Q: What does RPBE on r2SCAN geometries give for vacancy-mediated migration of Mn in hexagonal MoC (P-6m2, #187) (at a Mo lattice site with a paired Mo vacancy, rich limits bounded by the pure elements or by spontaneously forming vacancies, no competing compounds included) (remark: the same calculation in r2SCAN missed its lab check; diffusion in real samples may be far faster)?
A: The Q with thermal equilibrium vacancies (Mo-rich limit) is 8.45 eV and the Q with thermal equilibrium vacancies (C-rich limit) is 8.08 eV.

Task: estimate the PBEsol on r2SCAN geometries result for vacancy-mediated migration of Si in cubic RhAl (Pm-3m, #221) (at an Al lattice site with a paired Al vacancy, rich limits bounded by the pure elements or by spontaneously forming vacancies, no competing compounds included) (remark: the same calculation in r2SCAN missed its lab check; diffusion in real samples may be far faster).
Answer: Q with thermal equilibrium vacancies (Rh-rich limit) 1.99 eV and Q with thermal equilibrium vacancies (Al-rich limit) 3.92 eV

Q: What does PBEsol on r2SCAN geometries give for vacancy-mediated migration of W in hexagonal V$_2$AlC (P6$_3$/mmc, #194) (substituting for Al, as a complex with a vacant Al site) (remark: the same calculation in r2SCAN missed its lab check; diffusion in real samples may be far faster)?
A: The diffusion activation energy at the equilibrium vacancy concentration, bulk Al reference is 4.34 eV.

Q: What does optB86b-vdW on r2SCAN geometries give for Ge migration by the vacancy mechanism in IrO2 (P42/mnm) (on Ir's site, paired with a vacancy of Ir, rich limits set by the pure elements or spontaneous vacancies, ignoring other compounds) (remark: the same calculation in r2SCAN missed its lab check; diffusion in real samples may be far faster)?
A: The Q with thermal equilibrium vacancies (Ir-rich limit) is 7.63 eV and the Q with thermal equilibrium vacancies (O-rich limit) is 4.79 eV.

Q: What does PBEsol on r2SCAN geometries give for vacancy-mediated migration of Bi in cubic ZrN (Fm-3m, #225) (at a Zr lattice site with a paired Zr vacancy, rich limits bounded by the pure elements or by spontaneously forming vacancies, no competing compounds included) (remark: the same calculation in r2SCAN missed its lab check; diffusion in real samples may be far faster)?
A: The Q with thermal equilibrium vacancies (Zr-rich limit) is 7.05 eV and the Q with thermal equilibrium vacancies (N-rich limit) is 4.08 eV.

Task: estimate the PBEsol on r2SCAN geometries result for K migration by the vacancy mechanism in RuTi (Pm-3m) (on Ti's site, paired with a vacancy of Ti, rich limits set by the pure elements or spontaneous vacancies, ignoring other compounds) (remark: the same calculation in r2SCAN missed its lab check; may not be converged with the cell's size; an upper bound; diffusion in real samples may be far faster).
Answer: Q with thermal equilibrium vacancies (Ru-rich limit) 4.84 eV and Q with thermal equilibrium vacancies (Ti-rich limit) 6.35 eV

Q: What does PBEsol on r2SCAN geometries give for vacancy-mediated migration of Rh in hexagonal Ti$_3$SiC$_2$ (P6$_3$/mmc, #194) (substituting for Si, as a complex with a vacant Si site) (remark: the same calculation in r2SCAN missed its lab check; a lower path may be missing; diffusion in real samples may be far faster)?
A: The diffusion activation energy at the equilibrium vacancy concentration, bulk Si reference is 3.25 eV.

Task: estimate the PBEsol on r2SCAN geometries result for Ag migration by the vacancy mechanism in NiSi2 (Fm-3m) (on Si's site, paired with a vacancy of Si, rich limits set by the pure elements or spontaneous vacancies, ignoring other compounds) (remark: the same calculation in r2SCAN missed its lab check; an upper bound; diffusion in real samples may be far faster).
Answer: Q with thermal equilibrium vacancies (Ni-rich limit) 1.49 eV and Q with thermal equilibrium vacancies (Si-rich limit) 2.17 eV